Calculated properties

formula & space group & functional & result \\
\hline
orthorhombic HfTaMo6 & #38 & r2SCAN & worst-axis ρ0λ 9.63 ×10⁻¹⁶ Ω m² \\
Mg4In2Ga3 & C2/m & r2SCAN & worst-axis ρ0λ 10.9 ×10⁻¹⁶ Ω m² \\
trigonal LaPdPtIn & #164 & r2SCAN & worst-axis ρ0λ 28.1 ×10⁻¹⁶ Ω m² \\
tetragonal SrZn2Bi2 & #139 & r²SCAN+rVV10 & worst-axis ρ0λ 152 ×10⁻¹⁶ Ω m² \\
tetragonal Zr2FeGe2 & #127 & r2SCAN & worst-axis ρ0λ 42.0 ×10⁻¹⁶ Ω m² \\
orthorhombic W2Pd3Pt & #25 & r2SCAN & worst-axis ρ0λ 23.5 ×10⁻¹⁶ Ω m² \\
monoclinic Sr2In2Bi2P & #12 & r²SCAN+rVV10 & worst-axis ρ0λ 301 ×10⁻¹⁶ Ω m² \\
tetragonal ZrPt2Ag & #123 & r2SCAN & worst-axis ρ0λ 26.3 ×10⁻¹⁶ Ω m² \\
hexagonal TiCuAl & #189 & r2SCAN & worst-axis ρ0λ 20.5 ×10⁻¹⁶ Ω m² \\
Y2RhIr3Si4 & P-4m2 & r2SCAN & worst-axis ρ0λ 21.2 ×10⁻¹⁶ Ω m² \\
monoclinic Nb4Ru & #12 & r2SCAN & worst-axis ρ0λ 10.5 ×10⁻¹⁶ Ω m² \\
tetragonal Nb4N5 & #87 & r2SCAN & worst-axis ρ0λ 35.0 ×10⁻¹⁶ Ω m² \\
Y2TiAu3Al4 & P-4m2 & r2SCAN & worst-axis ρ0λ 72.0 ×10⁻¹⁶ Ω m² \\
orthorhombic NbRh2Pd2 & #63 & r2SCAN & worst-axis ρ0λ 22.9 ×10⁻¹⁶ Ω m² \\
Ba2AuZn3Ga4 & P-4m2 & r2SCAN & worst-axis ρ0λ 26.1 ×10⁻¹⁶ Ω m² \\
monoclinic SrNiZn & #12 & r2SCAN & worst-axis ρ0λ 27.5 ×10⁻¹⁶ Ω m² \\
Ti5Mn4Pt & P4/mmm & r2SCAN & worst-axis ρ0λ 67.1 ×10⁻¹⁶ Ω m² \\
orthorhombic ScMoMn & #74 & r2SCAN & worst-axis ρ0λ 30.2 ×10⁻¹⁶ Ω m² \\
rhombohedral Ca3Zn8Al & #160 & r2SCAN & worst-axis ρ0λ 18.3 ×10⁻¹⁶ Ω m² \\
rhombohedral La8Sb3Te4Se & #166 & r²SCAN+rVV10 & worst-axis ρ0λ 27.4 ×10⁻¹⁶ Ω m² \\
tetragonal MgTa4Ru5 & #123 & r2SCAN & worst-axis ρ0λ 134 ×10⁻¹⁶ Ω m²; current spin polarization 11 % \\
orthorhombic Ca2Pt2Sn & #71 & r2SCAN & worst-axis ρ0λ 44.7 ×10⁻¹⁶ Ω m² \\
tetragonal SrZrPt & #129 & r2SCAN & worst-axis ρ0λ 124 ×10⁻¹⁶ Ω m² \\
rhombohedral Hf2SnP & #160 & r2SCAN & worst-axis ρ0λ 30.6 ×10⁻¹⁶ Ω m² \\
monoclinic La4RhSn & #15 & r2SCAN & worst-axis ρ0λ 58.2 ×10⁻¹⁶ Ω m² \\
monoclinic MgPd6Sb2 & #12 & r2SCAN & worst-axis ρ0λ 18.0 ×10⁻¹⁶ Ω m² \\
Sr2NiAl4Ge2 & I4/mmm & r2SCAN & worst-axis ρ0λ 142 ×10⁻¹⁶ Ω m² \\
orthorhombic BaAuGe2 & #63 & r2SCAN & worst-axis ρ0λ 62.7 ×10⁻¹⁶ Ω m² \\
La2Pt9Ga & Cmmm & r2SCAN & worst-axis ρ0λ 20.5 ×10⁻¹⁶ Ω m² \\
HfTaNb2 & P4/mmm & r2SCAN & worst-axis ρ0λ 7.66 ×10⁻¹⁶ Ω m² \\
orthorhombic CaMgSn & #62 & r2SCAN & worst-axis ρ0λ 904 ×10⁻¹⁶ Ω m² \\
orthorhombic Y6Cu5Au & #65 & r2SCAN & worst-axis ρ0λ 15.9 ×10⁻¹⁶ Ω m² \\